Calculated properties

compound & system & theory & Hirshfeld charge on the Mo in the product [e] \\
\hline
gas-phase reaction MoCp2 + Si(OH)(NH2)3 → MoH(OSi(NH2)3)Cp2 & second reactant: a molecular model of a silanol on nitride; surface modeled: silicon nitride & ωB97X-D3(BJ) & 0.51 \\